hcp Tb (P63/mmc); DFT-LDA; near-Fermi-level density of states (DOS, window half-width ≈ 0.2 eV) 8.213 states/eV per atom; ⟨vF⟩ 0.640 10⁵ m/s; spin polarization near EF -80.82 %; maximum site-projected spin moment 5.842 μ_B [expt.: ordered moment = 9.5 μB (hcp, for Tb, neutron diffraction)]
SnGeSSe (Pmc21); rev-vdW-DF2; hole effective mass (harmonic mean over directions) 0.358 m_e
wurtzite AlAs (P6_3mc, no. 186); PBE0@PBE; theoretical largest gap near EF 3.028 eV; theoretical energy gap between occupied and unoccupied states 3.028 eV [expt.: AlAs (cubic, F-43m): band gap = 2.16 eV (indirect)]
rhombohedral ScGaZnO4 (R3m, no. 160), point defect Pb_Sc, 1 out of 4; DFT-LDA (remark: doubtful: it includes the strain energy of another functional's geometry); substitution energy 7.8 eV
Ta2Nb3N5 (P-6m2), neutral Nb vacancy (site 2 of 2), 40-atom cell, from the pure elements; GGA-PBEsol; formation enthalpy 4.0 eV
W3MoSe8 (P-6m2); PBE0; theoretical largest gap near EF 2.003 eV; theoretical energy gap between occupied and unoccupied states 2.003 eV
CaI2 (Pnnm), (001) surface, 9.1 Å film; HSE06@PBE; IP 6.9 eV
cubic Na2PtH6 (Fm-3m, no. 225); GGA-PBEsol; ΔHf -0.4 eV/atom